First-principles data

At the TASK level, Ir₃Li (Imm2) (remark: not checked against measurements) shows a product ρλ of resistivity and mean free path (constant mean free path, along a) of 5.50 ×10⁻¹⁶ Ω m², a product ρλ of resistivity and mean free path (constant mean free path, along b) of 11.1 ×10⁻¹⁶ Ω m², a product ρλ of resistivity and mean free path (constant mean free path, along c) of 8.58 ×10⁻¹⁶ Ω m² and a product ρλ of resistivity and mean free path (constant mean free path, averaged over directions) of 7.72 ×10⁻¹⁶ Ω m².

At the harmonic transition-state theory on RPBE//rev-vdW-DF2 level, the reaction Si₂Cl₆* → SiCl₂SiCl₃* + Cl* on Si-terminated Mo₃Si(110) precovered with 7.4 Cl per nm² (1.35 nm² cell) (remark: the barrier may be too high, as the path starts above the reactants' lowest state; the layer rearranges into a higher form than its reference, and a lower one may exist; may be too fast, as any rise to the separated fragments isn't counted; the reactant is unbound in this method, so this means little) shows a log10 of the forward rate constant in s⁻¹ (200 °C) of -27.5, a log10 of the forward rate constant in s⁻¹ (300 °C) of -20.7 and a log10 of the forward rate constant in s⁻¹ (400 °C) of -15.9.

At the HSE06 level, an N vacancy near the interface of Si3N4 on the polar faces of GaN (1.4 Å into the GaN from interface 1, the Ga face, (0001), of GaN against Si3N4) (remark: one site in one model; the defect moves or rebonds away from this site; this method missed its lab check) shows a transition level above valence band of GaN (+1/-1) of 2.60 eV.

According to r2SCAN+rVV10, zinc blende BeO doped with 16.7% Zn on the cation sites (stress-free, one quasi-random Be40Zn8O48 cell) has a mean Bader charge of Be of 1.76 e, a mean Bader charge of Zn of 1.27 e and a mean Bader charge of O of -1.68 e.

At the HSE06 level, a Ti substitutional on Ga paired with a F substitutional on O in beta-Ga₂O₃ (C2/m) (charge +1, spin 1/2, on the O site with 3 Ga at a mean 1.91 Å and the Ga site with 6 O at a mean 2.00 Å, about C1 symmetry, nucleus: Ti with 5 O at 1.95 to 2.14 Å and 1 F at 2.14 Å, part of the defect and with the most spin) (remark: transition-metal guests' couplings missed their lab check; the orbital term is left out, and may be large) shows an axial ⁴⁷Ti hyperfine coupling b (A∥ = a + 2b) of 17.8 MHz.

At the harmonic transition-state theory on RPBE//rev-vdW-DF2 level, the reaction AlH2(iPr-amd)* → AlH2* + iPr-amd* on Al-terminated θ-CuAl2(001) (iPr-amd: N,N'-diisopropylacetamidinate) (remark: the barrier may be too low, as DFT didn't follow the whole path; DFT didn't follow the whole path) shows a log10 of the reaction probability per collision from the gas (300 °C) of -13.3.

At the ωB97X-D3(BJ) level, the transition state of the gas-phase ligand exchange Ir(hfac)(CO)2 + Al(CH3)3 → Ir(CH3)(CO)2 + Al(hfac)(CH3)2 (singlet path; hfac: hexafluoroacetylacetonate) shows a Ir-O distance (breaking bond) of 2.09 Å, a Ir-O Mayer bond order (breaking bond) of 0.53, a Al-C distance (breaking bond) of 2.02 Å, a Al-C Mayer bond order (breaking bond) of 0.89, a Ir-C distance (forming bond) of 2.60 Å and a Ir-C Mayer bond order (forming bond) of 0.21.

According to HSE06, the N vacancy paired with a P substitutional on Si in β-Si₃N₄ (P6₃/m) (on the N site with 3 Si neighbours at a mean 1.74 Å, net spin 0 μB at charge +2 and 1 μB at charge +1) (remark: one charge is never the lowest (negative U); such energies were too low in their lab check) has a vertical emission energy if radiative (electron capture at charge +2) of 2.77 eV, a vertical photoionization energy (electron release from charge +1) of 5.69 eV, a vertical emission energy if radiative (hole capture at charge +1) of 0.08 eV and a vertical photoionization energy (hole release from charge +2) of 3.00 eV.

At the PBEsol ΔSCF on HSE06 geometries level, an O atom (bonded to 3 Al at 1.77 to 2.09 Å; 0.4 Å into the amorphous Al2O3 from the interface) in a stack of bilayer of a-Al₂O₃ on top of a-In₃GaZn₂O₈ (remark: atoms' shifts narrowly missed their lab check; one small model of the interface) shows a core-level O 1s binding-energy shift (relative to the mean line inside the amorphous Al2O3) of -0.07 eV, an initial-state part of the O 1s shift (relative to the mean line inside the amorphous Al2O3) of 0.25 eV and a final-state (screening) part of the O 1s shift (relative to the mean line inside the amorphous Al2O3) of -0.32 eV.

According to LDA + Kubo-Greenwood on PBEsol geometries, a random distribution of Ga on the Rh sublattice of Rh (Fm3̄m) (12.0 per 100 lattice sites, atoms at rest, averaged over directions) has a residual resistivity of 40.8 μΩ cm and a residual resistivity per defect concentration of 3.4 μΩ cm per % of sites.

At the RPBE//rev-vdW-DF2 level, the reaction NbBr5* → NbBr4* + Br* on Si-terminated NbSi2(10-12) precovered with 9.8 H per nm² (1.53 nm² cell) (remark: the surface itself rearranges; the layer rearranges into a higher form than its reference, and a lower one may exist) shows an energy of the transition state relative to the gas-phase reactant of 0.54 eV and an energy of the transition state less that on the clean surface, both relative to the gas of 1.50 eV.

At the r2SCAN ΔSCF on r2SCAN+rVV10 geometries level, a C atom (in C2H5O; bonded to 2 H, O and C) of reacted EtOH (split into C2H5O (on Ta) and H (on Ta)) on bare θ-TaN(0001), ending in Ta (coverage 1.12 per nm²) (remark: its lab check passed, but had no case like this; the surface is metastable, as it has a lower form; other products may be lower) shows a core-level C 1s binding energy (from the Fermi level, calibrated to one measured line) of 286.50 eV.

At the LAK with a full core hole on r2SCAN geometries level, an O atom (neighbours Ga at 1.86 Å (which has 5 O), Ga at 1.89 Å (5 O), Ga at 1.91 Å (4 O)) in amorphous indium-gallium oxide (1:5 In:Ga) (defect-free, quenched sample 6, 1 eV broadening, energy scale calibrated to ZnO's measured peak) (remark: such values missed their lab check; a learned potential made the glass) shows an onset of the O K-edge absorption (where the cross-section reaches 0.25 Mb) of 532.89 eV, a centroid of the O K-edge absorption (over 528 to 548 eV) of 538.69 eV, a peak energy of the O K-edge absorption (1st of 3 peaks) of 534.9 eV, a peak energy of the O K-edge absorption (2nd of 3 peaks) of 540.0 eV and a peak energy of the O K-edge absorption (3rd of 3 peaks) of 545.2 eV.

At the HISS + one-dimensional multiphonon theory with HSE06 coupling level, N on B's site in BN (F-43m) (net spin 1 μB at charge +1 and 0 μB at charge 0) (remark: from an extrapolated curve; other routes probably dominate; depends on where the coupling is taken; such values missed their lab check badly, and real capture can be far faster) shows a direct multiphonon capture cross-section at 300 K (electron capture at charge +1) of 2.9e-22 cm².

At the PBEsol level, the polar orthorhombic Pca21 phase of Hf₀.₅Zr₀.₅O₂ codoped with nitrogen on 3.12% and fluorine on 3.12% of the anion sites (stress-free, one quasi-random Hf16Zr16O60N2F2 cell, uniform polarization reversal through the tetragonal structure) (remark: not checked against measurements) shows a switching barrier of 62.2 meV per formula unit, an energy of the reversed state relative to the start, with the dopants left in place of 1.0 meV per formula unit and a spontaneous polarization (half the charge switched along c) of 51.4 μC/cm².

At the HSE06 level, interstitial vanadium (V, which isn't a vacancy) in diamond-cubic Ge (Fd-3m) (at the measured lattice, charge +1, spin 2, about Td symmetry, nucleus: Ge with 4 Ge at 2.43 to 2.45 Å, 5.01 Å from the atom with the most spin, mean of 4 alike) (remark: a mean over unlike nuclei or directions; the isotropic part lacks core polarization) shows a principal ⁷³Ge hyperfine value (smallest in size) of -3.67 MHz, a principal ⁷³Ge hyperfine value (middle in size) of -3.67 MHz and a principal ⁷³Ge hyperfine value (largest in size) of -3.68 MHz.

According to HSE06, a Zn atom (bonded to 3 O at 1.82 to 1.93 Å; 3.4 Å from the defect's centre; 1.6 Å into the amorphous In3GaZn2O8 from the interface) at an O vacancy with 2 Al in place of 2 Hf beside it (charge 0; 1.1 Å into the amorphous HfO2 from the interface) in a stack of bilayer of a-HfO₂ on top of a-In₃GaZn₂O₈ (remark: one small model of the interface; includes a wider rearrangement of the stack; atoms move off their sites) has an intrinsic-atomic-orbital (IAO) charge of Zn (ground state) of 1.52 e.

According to r2SCAN on HSE06 geometries, a Mg substitutional on Zn paired with an Ag substitutional on Zn in ZnO (charge +1, spin 1, about C1 symmetry, nucleus: O with 3 Zn at 1.96 to 2.01 Å and 1 Ag at 2.08 Å, 2.08 Å from the atom with the most spin) (remark: in a test radical the isotropic part was over 25% off the all-electron value) has an isotropic ¹⁷O hyperfine coupling a of -16.0 MHz and an axial ¹⁷O hyperfine coupling b (A∥ = a + 2b) of -11.6 MHz.

At the RPBE on rescaled r2SCAN geometries level, a free-standing [100] nanowire (d = 1.47 nm) of TiSi₂ (Cmcm) (42 atoms per repeat, as Ti14Si28, 300 K, current along the wire) (remark: not checked against measurements; functionals differ widely on its moments; its moments gain little, and may vanish with more k-points) shows a ballistic conductance of 6.55 G₀, a ballistic conductance per cross-sectional area of 0.295 ×10¹⁵ S/m², a ratio to the bulk's ballistic conductance per area of 0.826, a ratio to the bulk's conductivity (at the same constant relaxation time) of 0.320 and a share of the ballistic conductance in the majority spin channel of 53 %.

At the TASK on r2SCAN geometries level, MgZnO₂:In (space group Pmc2₁) with In substituting 6.25% of Zn, [In_Zn] = 1.3×10²¹ cm⁻³ (ordered alloy, periodic array of neutral dopants, at the undoped r2SCAN lattice, no spin-orbit coupling) (remark: not checked against measurements; the mass is rough, as the band is strongly mixed) shows a band velocity relative to the undoped band's (corrected for the array's band folding, at the Fermi surface) of 0.96.

According to HISS, a C substitutional on O in monoclinic ZrO₂ (P2₁/c) (on the O site with 3 Zr neighbours at a mean 2.09 Å, net spin 2 μB at charge +2 and 1 μB at charge +1, in a metastable form at charge +2) (remark: one charge is never the lowest (negative U); such values missed their lab check) has an emission width at 0 K (electron capture at charge +2) of 0.53 eV.

According to r²SCAN, a Nb substitutional on Si in 4H-SiC (in its lowest form at each charge) (remark: not checked against measurements) has a transition level above valence band (+1/0) of 1.76 eV, a pressure coefficient of the transition level's height above the valence band (+1/0) of 8 meV/GPa and a pressure coefficient of the transition level's depth below the conduction band (+1/0) of -6 meV/GPa.

At the B3LYP-D4/C-PCM level, the intermediate in the aqueous oxidation of the Si-Si bond of SiF2-Si on an edge of a ten-atom cage cut from silicon and capped with H, as on a (100) face (a cluster model of silicon) by H2O2 with HCl (3 further explicit waters, etchant at 1 mol/L, its parts already together, multistep oxidation; at this point: adduct) shows a Si-Si distance (bond to the leaving group) of 2.370 Å, a Si-O distance (new bond) of 1.884 Å and an angle between the new bond and the bond to the leaving group of 85 degrees.

At the RPBE//r2SCAN+rVV10 level, initially bare rutile SnO2(110), after replacing 1.6 O per nm² by S (1.29 nm² cell) (remark: sensitive to the slab's thickness) shows a shift of the vacuum level from the unmodified surface (against the potential deep in the slab) of 0.08 eV.

At the r2SCAN+rVV10 level, the reaction Hf* + 4 F* + 2 CH3SH(g) → Hf vacancy + HfF2(SCH3)2(g) + 2 HF(g) at a top Hf atom (originally bonded to 6 F; already out on the surface, 6.3 Å from its lattice site) on HfO₂(1̄11) (monoclinic, fluorinated surface, 18.3 F/nm²) (in a rebuilt form of the surface, 1.31 nm² cell) (remark: this method missed its lab check on which materials etch; the surface has many rebuilt forms, and lower ones may exist; the surface is metastable, as it has a lower form) shows an overall reaction energy per atom removed of 4.43 eV.

According to transition-state theory on r2SCAN+rVV10, one Cl2 molecule in amorphous TiSi2O6 (at one cell's bottleneck, in a ring of 7 Si and 7 O atoms, centred 1.69 Å from the nearest atom of the undisturbed glass, closest contact Cl to O 2.75 Å) (remark: not checked against measurements; a learned potential made the glass; may hold only below about 10^3 Pa; for the intact gas, which may also react with the glass; uncertain by an order of magnitude or more; a real film may be far more permeable) has a log10 of the permeability in mol/(m s Pa) (that cell's, dilute gas, 25 °C) of -45.1.

According to r2SCAN on r2SCAN+rVV10 geometries, a Sn atom (bonded to 2 Cl, and to O of the surface) of intact adsorbed SnCl2 on α-cristobalite SiO2(101) with 4.9 single silanols per nm² (coverage 0.61 per nm²) has a Bader charge of Sn (ground state) of 1.27 e, a Bader charge of Sn (with the core hole, counting its charge) of 1.74 e and an adsorbate's gain of Bader electrons with the core hole (which overstates the charge transfer) of 0.15.

According to r2SCAN+rVV10, a Pca2_1 Hf₀.₅Zr₀.₅O₂(111) ferroelectric capacitor with Ir(111) electrodes under short-circuit boundary conditions (6 cation planes thick, ordered alloy, fcc Ir strained to fit the film, abrupt single-domain model, polarization counted from cubic fluorite, polarized from bottom to top, with one O vacancy just above cation plane 1 from the bottom (by its place in the cubic fluorite), on a site that is fourfold in the bulk, one per 45 Å², neutral cell) (remark: not checked against measurements; includes a local reversal of the film's polarization) has a vacancy formation energy (relative to O2 at 0 K, uncorrected) of 4.03 eV.

At the HSE06 on r2SCAN+rVV10 geometries level, HfO₂, tetragonal, S.G. P42/nmc, cation sites 3.12% Ba and 3.12% W (stress-free, one quasi-random Hf30BaWO64 cell) (remark: not checked against measurements; the tetragonal cell is distorted, and is tetragonal only on average) shows a highest filled level relative to the polar Pca21 phase's (aligned at the anions) of -0.30 eV and a lowest empty level relative to the polar Pca21 phase's (aligned at the anions) of 0.45 eV.

At the PBE0-D3(BJ)/SMD//B3LYP-D4 level, the aqueous oxidation of the Si-Si bond of SiH(OH)-SiH2 in the ring SiH(OH)(SiH2)3 (a cluster model of amorphous silicon) by HO2⁻ (3 further explicit waters, etchant at 1 mol/L, multistep oxidation) (remark: this method missed its lab check) shows a Gibbs energy barrier at 25 °C (largest rise from the reactants or any minimum reached first, even off the path) of 30.7 kJ/mol.

According to RPBE ΔSCF on r2SCAN+rVV10 geometries, a Cl atom (bonded to 3 Mo of the surface) of the adsorbed product of the step MoO2Cl2 → MoO2Cl* + Cl* on p(2×1)-O/Mo(110) (0.5 ML, threefold hollow) (coverage 0.89 per nm²) (remark: its lab check passed, but had no case like this; the product may have lower forms) has a core-level Cl 2p3/2 binding energy (from the Fermi level, calibrated to one measured line) of 198.91 eV.

At the rev-vdW-DF2 level, dissociation of adsorbed MoCl₅ into MoCl₄* and Cl* on Si-terminated MoSi₂(112) (tetragonal phase) bearing 6.5 CH₃ per nm² (1.24 nm² cell) (remark: this method missed its lab check on clean surfaces' barriers; the layer has a lower arrangement that the search missed; the surface itself rearranges; may include a further rebuilding of the surface; it binds differently on the clean surface) shows an energy of the transition state less that on the clean surface, both relative to the gas of 2.71 eV.